Calculated properties

1. Cu (111) on PbF2 (111) (fluorite structure): r2SCAN+rVV10 (remark: this method failed a lab check: a work of adhesion's change between two substrates) interfacial work of separation 0.650 J/m², work of adhesion (capped at twice the metal surface energy) 0.654 J/m², wetting angle 130 deg
2. cubic Si (110) covered by tetragonal Tb2O2Te (103), fit 2: r2SCAN+rVV10 interfacial work of separation 1.39 J/m², shortest film–substrate distance 1.75 Å, interface dipole -1.65 eV
3. orthorhombic Ba2ZnBi2 (010) covered by cubic Lu2Ti2O7 (100): r2SCAN+rVV10 interfacial work of separation 1.01 J/m², shortest film–substrate distance 2.47 Å, interface dipole 0.625 eV
4. trigonal TiTe2 (0001) covered by hexagonal PtSb (10-10): r2SCAN+rVV10 interfacial work of separation 0.391 J/m², shortest film–substrate distance 3.25 Å, work function difference (PtSb minus TiTe2) -0.388 eV
5. Cmcm ScSi(111) on P63/mmc Ti2AlC(0001): r2SCAN+rVV10 interfacial work of separation 3.46 J/m², shortest film–substrate distance 2.56 Å, work function difference (ScSi minus Ti2AlC) -0.703 eV
6. F-43m BAs(111)A on F-43m BeS(111)B, fit 2: r2SCAN+rVV10 interfacial work of separation 2.70 J/m², shortest film–substrate distance 1.99 Å, interface dipole 0.768 eV
7. R-3m Sb2Te3(0001) on P21/m HfSe3(001): r2SCAN+rVV10 interfacial work of separation 0.301 J/m², shortest film–substrate distance 3.81 Å, interface dipole -0.205 eV
8. fluorite CaF2 (111) covered by L12 NbRh3 (100), fit 3: r2SCAN+rVV10 (remark: this method failed a lab check: work of separation) interfacial work of separation 0.685 J/m²